Computed values

the gas-phase reaction [InHCl2]2 → 2 InHCl2
functional: CCSD(T)//PBE0-D3(BJ)
remark: not checked against measurements
enthalpy of dissociation at 298 K: 127.9 kJ mol⁻¹

[Mn(HO2)(H2O)5]⁺(aq) + HO2⁻(aq) ⇌ [Mn(HO2)2(H2O)4](aq) + H2O, ligand, in any protonation state: peroxide
functional: ωB97M-V/SMD//B3LYP-D4 with no outer waters
remark: this method missed its lab check; the method's mean absolute error on like measurements is 8.1 log units
log K for binding at 25 °C: 6.7
ΔG°_rxn(25 °C): -38.3 kJ mol⁻¹

interstitial F in amorphous In-Ga-Zn oxide (In:Ga:Zn = 5:1:6), at a site where it rests at charge -1 as a fluoride ion, with F bonded to Ga at 2.02 Å, In at 2.32 Å, Zn at 2.46 Å, Fermi level at the conduction band minimum, against ½F2
functional: HSE06
remark: a learned potential made the glass; not checked against measurements; one site in one model; includes a lasting rearrangement of the glass
formation energy of the defect in the -1 charge state: -3.11 eV

wurtzite Al0.83Sc0.17N containing 8.33 at.% gallium relative to total cations, zero stress, one Al36Sc8Ga4N48 special quasirandom structure (SQS)
functional: r2SCAN+rVV10
effective coordination number of aluminum: 4.0
average bond length of Al: 1.898 Å
effective coordination number of gallium: 4.0
average bond length of Ga: 1.951 Å
effective coordination number of scandium: 4.0
average bond length of Sc: 2.064 Å

glassy SiO_x at x = 1.75 (Si40O70 structural model), one H2O molecule, at rest in the deepest energy well of a single cell, centered 2.84 Å from the closest atom of the undisturbed matrix, with a closest contact of 2.13 Å between H and O
functional: r2SCAN+rVV10
remark: the glass is a bond-switching model
guest harm. vib. freq. (7th highest, glass fixed): 180 cm^-1
guest harm. vib. freq. (8th highest, glass fixed): 140 cm^-1
guest harm. vib. freq. (9th highest, glass fixed): 110 cm^-1

gaseous CaCl, name: calcium monochloride
functional: binary-encounter-Bethe (BEB) theory on Hartree-Fock orbitals with an ωB97M-V threshold
remark: not checked against measurements
maximum total electron-impact ionization cross section: 8.35 Å²
peak position of the electron-impact ionization cross section: 45 eV

Zn/Ti co-substituted wurtzite GaN with cation-site fractions of 16.7% Zn and 16.7% Ti, zero stress, one Ga32Zn8Ti8N48 special quasirandom structure (SQS)
functional: r2SCAN+rVV10
mass per unit volume: 5.702 g cm⁻³
effective polar phonon frequency perpendicular to c: 533 cm^-1
ω_eff,∥ of the polar phonons (∥ c): 494 cm^-1

Ti4P3 in I-43d
functional: rev-vdW-DF2
shortest phosphorus-titanium distance: 2.455 Å
shortest Ti-Ti interatomic distance: 2.861 Å

C in place of one N atom 2.4 Å below the N-terminated ε-TaN(10-11) surface
functional: r2SCAN+rVV10 on rescaled rev-vdW-DF2 geometries
remark: the same calculation in rev-vdW-DF2 missed its lab check on pure metals
substitution energy (C taken from gaseous CH4 minus 2 H2, N returned to gaseous NH3 minus 3/2 H2): 1.86 eV

amorphous Ga2O3, Ga atom (neighbours O at 1.88, 1.88, 1.89, 1.94 and 2.20 Å; nearest metal Ga at 3.05 Å; 3.13 Å from the defect) at interstitial H (charge +1; as a hydroxyl; nearest metals Ga at 2.3 Å, Ga at 2.4 Å, Ga at 2.5 Å, Ga at 2.7 Å and Ga at 3.1 Å)
functional: LAK on r2SCAN geometries
remark: such values missed their lab check; a learned potential made the glass
C_Q(⁷¹Ga): -20.9 MHz
asymmetry parameter η of the electric field gradient tensor: 0.75

magnesium oxide (MgO), Sb_Mg, defect charge of +1
functional: PBEsol
direction-independent on-site spring constant k of antimony: 18.0 eV/Å²

Ni substituting for one W atom at a depth of 3.1 Å in W(100)
functional: rev-vdW-DF2
perpendicular height of nickel measured from the outermost atoms of the clean surface: -3.19 Å
off-center displacement of Ni: 0.13 Å
shortest Ni–W distance: 2.63 Å
partial charge on Ni from Bader analysis: -0.30 e
largest shift in a host atom's position: 0.06 Å

neutral S atom interacting with a neutral Ag atom in vacuum, head-on impact, CM-frame energies, lowest electronic state obtained
functional: scalar-relativistic LDA
remark: not checked against measurements
minimum internuclear distance at a collision energy of 1 eV: 1.686 Å
minimum internuclear distance at a collision energy of 3 eV: 1.615 Å
minimum internuclear distance at a collision energy of 10 eV: 1.461 Å
minimum internuclear distance at a collision energy of 30 eV: 1.257 Å
minimum internuclear distance at a collision energy of 100 eV: 1.007 Å
minimum internuclear distance at a collision energy of 300 eV: 0.791 Å

decomposition of surface-bound Ru(cyclo-CCHCHCHCHCH) to adsorbed Ru and adsorbed cyclo-CCHCHCHCHCH on ruthenium (10-11)
functional: RPBE//rev-vdW-DF2
remark: this method puts whole depositions too far uphill
ΔE_rxn (species adsorbed separately): -0.10 eV

the aqueous cleavage of the Si-N bond of SiH-NH at a corner of the cage Si4(NH)6, whose other corners bear H (a cluster model of silicon nitride) by F⁻, 3 further explicit waters, etchant at 1 mol/L, associative path
functional: LC-ωPBE-D3(BJ)/SMD//B3LYP-D4
remark: this method missed its lab check; ωB97M-V's Si-N barriers are far below those from measured etch rates
activation free energy at 25 °C (largest rise from the reactants or any earlier minimum): 53.7 kJ mol⁻¹
log10 of the Eyring rate constant per bond (s⁻¹) at 25 °C and 1 M etchant: 3.4

H3PO4-assisted hydrolysis of the Si–N bond in the SiBN cluster model Si(OH)3-NHBH2 in aqueous solution, microsolvated by 3 additional H2O, c(etchant) = 1 mol/L, direct path without an adduct
functional: ωB97M-V/C-PCM//B3LYP-D4
remark: this method missed its lab check
ΔGRC relative to isolated reactants (T = 25 °C): 32.6 kJ mol⁻¹
ΔGTS vs. isolated reactants (Si–O formation + Si–N scission, T = 25 °C): 94.1 kJ mol⁻¹
relative Gibbs energy of the post-reaction complex (25 °C, separated reactants as zero): -11.8 kJ mol⁻¹